DFT results

formula, symmetry, system, theory, remark, result
C₁₂H₂₃N₂P, Cmc2₁, -, r2SCAN+rVV10, -, energy above the convex hull 119 meV/atom; atomisation energy per atom 4.32 eV atom⁻¹; theoretical density 1.14 g/cm³
HfKRbS₃, C2/c, -, r2SCAN+rVV10, -, volume 29.5 Å³/atom
Fe₂Dy₂Si₂C, C2/m, -, r²SCAN, "With all its spins parallel, the crystal lies 37 meV per spin above this order in r2SCAN, which is far less than in the model. So its spins don't follow the model, and none of these values can be relied on", Curie–Weiss temperature excluding 4f moments -748 K
Ti4Co3Cu, Pmmm, -, r²SCAN, -, reflectance at a wavelength of 450 nm 52 %; reflectance at a wavelength of 550 nm 46 %; reflectance at a wavelength of 633 nm 45 %; reflectance at a wavelength of 650 nm 45 %
Bi₂Pd₄Ca, P4₂/mnm, -, r²SCAN, -, average QTAIM atomic volume of Ca 14.8 Å³; average QTAIM atomic volume of Pd 19.4 Å³; average QTAIM atomic volume of Bi 26.5 Å³
SnSc₂Tl₂S₆, C2/m, -, r2SCAN+rVV10, -, volume 24.8 Å³/atom
Cr₂In₂MnS₆, C2/m, -, r²SCAN, -, bulk modulus B 69 GPa
YTeBr, Pmmn, -, r²SCAN, -, band gap E_g neglecting spin-orbit coupling (r2SCAN) 1.61 eV
V₅RbSe₈, C2/m, -, r²SCAN, -, volume 21.8 Å³/atom
IrNi₂Fe₃, Cmmm, 193Ir Mössbauer spectrum, r²SCAN, -, iridium isomer shift referenced to metallic iridium 0.90 mm/s
Ni₃Ba₂, P3̄m1, -, r2SCAN+rVV10, -, barium 5p occupation number per atom 6.0; Ba 5p-band center vs. E_F (occupied states) -14.15 eV; nickel 3d occupation number per atom 9.0; Ni 3d-band center vs. E_F (occupied states) -1.78 eV
SnZn₂Se₄, I4̄, -, r2SCAN+rVV10 shifted to the HSE06 gap, -, calculated E_onset − E_g 0.05 eV; absorption threshold for vertical transitions at α = 10 μm⁻¹ 2.71 eV; coefficient of direct absorption for 589 nm light 3.6 per μm; maximum theoretical PV efficiency for a 0.5-micrometer-thick absorber (direct absorption only) 25.3 %